formula  symmetry  method  result
GaAu2NiO6  C2/c, monoclinic  r2SCAN+U  rms displacement at 298 K (Ga, a) 0.067 Å; rms displacement at 298 K (Ga, b) 0.072 Å; rms displacement at 298 K (Ga, c) 0.073 Å; rms displacement at 298 K (O, a) 0.070 Å; rms displacement at 298 K (O, b) 0.073 Å; rms displacement at 298 K (O, c) 0.090 Å
Ba3SrNb2O9  P63/m  r2SCAN  rms displacement at 298 K (O, c) 0.147 Å; rms displacement at 298 K (O, perpendicular to c) 0.120 Å
rhombohedral MnNiLa2O6  R-3, rhombohedral  r2SCAN+U  rms displacement at 298 K (O, c) 0.098 Å; rms displacement at 298 K (O, perpendicular to c) 0.086 Å
V4Cu3YO12  C2/m, monoclinic  r2SCAN+U  rms displacement at 298 K (Y, a) 0.079 Å; rms displacement at 298 K (Y, b) 0.080 Å; rms displacement at 298 K (Y, c) 0.082 Å; rms displacement at 298 K (Cu, a) 0.069 Å; rms displacement at 298 K (Cu, b) 0.068 Å; rms displacement at 298 K (Cu, c) 0.071 Å
In2ZnO4  Pnma, orthorhombic  r2SCAN  rms displacement at 298 K (Zn, a) 0.076 Å; rms displacement at 298 K (Zn, b) 0.122 Å; rms displacement at 298 K (Zn, c) 0.094 Å; rms displacement at 298 K (In, a) 0.072 Å; rms displacement at 298 K (In, b) 0.069 Å; rms displacement at 298 K (In, c) 0.082 Å
MgGeB2O6  C2/c, monoclinic  r2SCAN  rms displacement at 298 K (B, a) 0.058 Å; rms displacement at 298 K (B, b) 0.061 Å; rms displacement at 298 K (B, c) 0.067 Å; rms displacement at 298 K (O, a) 0.064 Å; rms displacement at 298 K (O, b) 0.066 Å; rms displacement at 298 K (O, c) 0.063 Å
IrGeP  Pmn21  r2SCAN  rms displacement at 298 K (P, a) 0.062 Å; rms displacement at 298 K (P, b) 0.057 Å; rms displacement at 298 K (P, c) 0.057 Å
Ag2BeSnSe4  I-42m  r2SCAN+rVV10  rms displacement at 298 K (Se, c) 0.121 Å; rms displacement at 298 K (Se, perpendicular to c) 0.129 Å
CaSr2F6  Immm, orthorhombic  r2SCAN  rms displacement at 298 K (F, a) 0.101 Å; rms displacement at 298 K (F, b) 0.099 Å; rms displacement at 298 K (F, c) 0.099 Å
In2Se2S  C2/m  r2SCAN+rVV10  rms displacement at 298 K (S, a) 0.123 Å; rms displacement at 298 K (S, b) 0.130 Å; rms displacement at 298 K (S, c) 0.119 Å
CsHSeO4  P21/c, monoclinic  r2SCAN  rms displacement at 298 K (Se, a) 0.138 Å; rms displacement at 298 K (Se, b) 0.140 Å; rms displacement at 298 K (Se, c) 0.149 Å; rms displacement at 298 K (O, a) 0.188 Å; rms displacement at 298 K (O, b) 0.195 Å; rms displacement at 298 K (O, c) 0.207 Å
Mg2TaN3  Cmc21  r2SCAN  rms displacement at 298 K (Mg, a) 0.074 Å; rms displacement at 298 K (Mg, b) 0.073 Å; rms displacement at 298 K (Mg, c) 0.086 Å; rms displacement at 298 K (Ta, a) 0.058 Å; rms displacement at 298 K (Ta, b) 0.056 Å; rms displacement at 298 K (Ta, c) 0.067 Å
double perovskite IrMgLa2O6  -  r2SCAN  rms displacement at 298 K (La, a) 0.074 Å; rms displacement at 298 K (La, b) 0.077 Å; rms displacement at 298 K (La, c) 0.075 Å; rms displacement at 298 K (Mg, a) 0.067 Å; rms displacement at 298 K (Mg, b) 0.069 Å; rms displacement at 298 K (Mg, c) 0.068 Å
In2Ag2SeS3  C2, monoclinic  r2SCAN+rVV10  rms displacement at 298 K (Ag, a) 0.201 Å; rms displacement at 298 K (Ag, b) 0.213 Å; rms displacement at 298 K (Ag, c) 0.189 Å; rms displacement at 298 K (In, a) 0.131 Å; rms displacement at 298 K (In, b) 0.136 Å; rms displacement at 298 K (In, c) 0.134 Å
NdRbSe2  R-3m, rhombohedral  r2SCAN+rVV10  rms displacement at 298 K (Rb, c) 0.116 Å; rms displacement at 298 K (Rb, perpendicular to c) 0.136 Å; rms displacement at 298 K (Nd, c) 0.106 Å; rms displacement at 298 K (Nd, perpendicular to c) 0.090 Å; rms displacement at 298 K (Se, c) 0.101 Å; rms displacement at 298 K (Se, perpendicular to c) 0.100 Å
Sr3Li4Si2N6  C2/m, monoclinic  r2SCAN  rms displacement at 298 K (Si, a) 0.062 Å; rms displacement at 298 K (Si, b) 0.060 Å; rms displacement at 298 K (Si, c) 0.063 Å; rms displacement at 298 K (N, a) 0.077 Å; rms displacement at 298 K (N, b) 0.082 Å; rms displacement at 298 K (N, c) 0.075 Å
Ca3TeS2  P-3m1  r2SCAN+rVV10  rms displacement at 298 K (Ca, c) 0.094 Å; rms displacement at 298 K (Ca, perpendicular to c) 0.095 Å; rms displacement at 298 K (Te, c) 0.088 Å; rms displacement at 298 K (Te, perpendicular to c) 0.090 Å; rms displacement at 298 K (S, c) 0.091 Å; rms displacement at 298 K (S, perpendicular to c) 0.090 Å
double perovskite InSr2SbO6  -  r2SCAN  rms displacement at 298 K (Sb, a) 0.053 Å; rms displacement at 298 K (Sb, b) 0.053 Å; rms displacement at 298 K (Sb, c) 0.052 Å; rms displacement at 298 K (O, a) 0.087 Å; rms displacement at 298 K (O, b) 0.092 Å; rms displacement at 298 K (O, c) 0.088 Å
YRhTeO6  P-31c  r2SCAN  rms displacement at 298 K (O, c) 0.081 Å; rms displacement at 298 K (O, perpendicular to c) 0.075 Å
Bi6SeO12  R-3, rhombohedral  r2SCAN  rms displacement at 298 K (Bi, c) 0.088 Å; rms displacement at 298 K (Bi, perpendicular to c) 0.095 Å; rms displacement at 298 K (Se, c) 0.067 Å; rms displacement at 298 K (Se, perpendicular to c) 0.102 Å; rms displacement at 298 K (O, c) 0.100 Å; rms displacement at 298 K (O, perpendicular to c) 0.126 Å
InNiAg2F8  P2/m, monoclinic  r2SCAN+U  rms displacement at 298 K (In, a) 0.120 Å; rms displacement at 298 K (In, b) 0.089 Å; rms displacement at 298 K (In, c) 0.116 Å; rms displacement at 298 K (F, a) 0.173 Å; rms displacement at 298 K (F, b) 0.126 Å; rms displacement at 298 K (F, c) 0.167 Å
TiNa3Cl6  P21/c, monoclinic  r2SCAN+U  rms displacement at 298 K (Na, a) 0.184 Å; rms displacement at 298 K (Na, b) 0.161 Å; rms displacement at 298 K (Na, c) 0.213 Å; rms displacement at 298 K (Ti, a) 0.120 Å; rms displacement at 298 K (Ti, b) 0.112 Å; rms displacement at 298 K (Ti, c) 0.120 Å
CuCrP2S6  P21/c  r2SCAN+rVV10  rms displacement at 298 K (P, a) 0.080 Å; rms displacement at 298 K (P, b) 0.080 Å; rms displacement at 298 K (P, c) 0.100 Å; rms displacement at 298 K (S, a) 0.092 Å; rms displacement at 298 K (S, b) 0.093 Å; rms displacement at 298 K (S, c) 0.116 Å
ScCaS2F  P4/nmm, tetragonal  r2SCAN  rms displacement at 298 K (Ca, c) 0.100 Å; rms displacement at 298 K (Ca, perpendicular to c) 0.085 Å; rms displacement at 298 K (Sc, c) 0.091 Å; rms displacement at 298 K (Sc, perpendicular to c) 0.093 Å; rms displacement at 298 K (S, c) 0.094 Å; rms displacement at 298 K (S, perpendicular to c) 0.091 Å